First-principles data

Compound	Space group	Case	expt.	Theory	Remark	Result
GeSnO4	Cmmm	-	-	DFT (LDA)	doubtful	mean electronic relative permittivity 4.473; long-wavelength refractive index (mean over directions) 2.115
AgCrHfS$_{4}$	No. 10	-	-	DFT-PBEsol	-	magnetic moment 0.43 μB per atom
Na4Mn4PAs3	Pmm2	spins alternating (100) planes	-	DFT-PBEsol	-	magnetic moment 0.00 μB per atom
wurtzite magnesium monoxide	No. 186	[1$\bar{1}$00], [0001] shear strain component = +3.6%	unstrained MgO (Fm-3m): static permittivity 9.8 (bulk)	r2SCAN+D4	-	static dielectric constant 5.7